Simulation summary

Within DFT (r2SCAN), BaCo2Ga9 in P6/mmm is found to have a D(E) averaged from about 0.4 eV below to about 0.4 eV above E_F of 0.191 states/eV per atom. Within DFT-PBEsol, a neutral As-site vacancy (V_As) in LaRhAsO in P4/nmm, tetragonal (32-atom cell) is found to have a D(E) averaged from about 0.4 eV below to about 0.4 eV above E_F of 0.355 states/eV per atom. A neutral B interstitial (B_i) in BaRuRhP2 in I-4m2, tetragonal (25-atom cell) was studied in hybrid DFT (HSE06), where its D(E) averaged from about 0.4 eV below to about 0.4 eV above E_F equals 0.243 states/eV per atom. Within vdW-DF2, IrCo5Al6 in C2/m is found to have a D(E) averaged from about 0.4 eV below to about 0.4 eV above E_F of 0.461 states/eV per atom.